DFT results

crystal  case  theory  remark  infrared intensity (per cell, field normal to the surface) [km/mol]
hydroxylated (101) face of α-cristobalite SiO2 with 4.9 OH nm⁻² present as single silanols  band of the bend of OH bonded to Si (mixed with the Si-O stretch of OH bonded to Si; motion of the slab's own bonds; the lower in wavenumber of 2 such; one mode per cell) at the reacting site before the step O-SiMe3* + Si2Cl6 → O-Si(SiCl3)Cl2* + SiMe3Cl (earlier: SiMe3(NMe2) binds at O-H and loses NMe2 as HNMe2; SiCl3 = trichlorosilyl), cell covering 1.6 square nanometres  rev-vdW-DF2  not checked against measurements  2.0